Calculated properties

With DFT (r2SCAN), we obtain for a (101) slab of Hf5 Si4 [P4_12_12, #92] a specific surface energy of 1.99 J/m2.
Calculations on a (221) slab of Ga1 Ni2 Pt1 [P4/mmm, #123] with DFT (r2SCAN) yield an E_vac − E_F of 4.67 eV.
With rev-vdW-DF2, we obtain for Re2N [P63/mmc] a calculated E_g of 0.00 eV.
With the Bethe-Salpeter equation for an X-ray absorption spectrum (on r2SCAN's bands), we obtain for CuC2NH5I [C2/c, #15] a Bethe–Salpeter N 1s photoabsorption cross section at the lowest-energy peak of 4.30 Mb.
With r2SCAN+rVV10, we obtain for alpha-PbO [P4/nmm, #129] a magnetization M of 0.00 μB per atom.
With hybrid DFT (HSE06), we obtain for Sb2 Se5 Sn2 [P-3m1, #164] a cell volume per atom of 28.5 Å3/atom.
Calculations on Ba4Zr3S10 [I4/mmm] with r2SCAN+rVV10 yield a formation energy of -2.19 eV atom⁻¹.
With DFT (r2SCAN), we obtain for a (01-18) slab of Hf1 N4 Zr3 [R-3m, #166] a specific surface energy of 1.59 J/m2.
Calculations on Ag2 Cd1 S4 Si1 [Pc, #7] with DFT (r2SCAN) yield a formation energy of -0.58 eV atom⁻¹.
Calculations on Ge1 Si1 Te3 [P-1, #2] with DFT (r2SCAN) yield a K_0 of 8 GPa.
Calculations on AgHg2InTe4 [I-42m] with r2SCAN+rVV10 yield a formation energy of -0.24 eV atom⁻¹.
With r2SCAN+rVV10, with independent particles, we obtain for ErNi2P2 [I4/mmm] an optical constant k of the film at 365 nm of 2.20 and a thin-film refractive index (n) at λ = 365 nm of 2.61.
Calculations on Ag3 Au2 Sn1 [Fddd, #70] with DFT (r2SCAN) yield a K_0 of 108 GPa.
With r2SCAN+U, we obtain for Ca2 O3 V1 [C2/m, #12] a largest site-resolved magnetic moment of 2.25 μB, a magnetisation μ_0M of 0.00 T and an energy by which FM order is favored over the best competing order of -89 meV per magnetic atom.
Calculations on Fe7 Ga1 [I4/mmm, #139] with r2SCAN+rVV10 yield a magnetization M of 2.21 μB per atom.
With Boltzmann equation in r2SCAN+U, we obtain for Fe2 O12 Se4 Sr1 [P2/m, #10] (remark: without scattering by spins) a κ_L,max/κ_L,min at room temperature from the r²SCAN+U phonon BTE of 1.71, a r2SCAN+U phonon thermal conductivity at room temperature in the direction of poorest heat conduction of 2.60 W/(m K) and a Tr(κ_ph)/3 at room temperature from the phonon Boltzmann equation at the r2SCAN+U level of 3.33 W/(m K).